Calculated properties

Crystal  Space group  Case  Functional  Remark  Result
Hg3Cd5S5Se3  P3m1  -  GGA-PBEsol  -  lowest optical phonon at the zone centre (negative if imaginary) 14.98 cm⁻¹
strontium hexafluoroplumbate  #166  fixed SrGeF6 cell  r²SCAN  without LO-TO splitting  top optical phonon 669 cm-1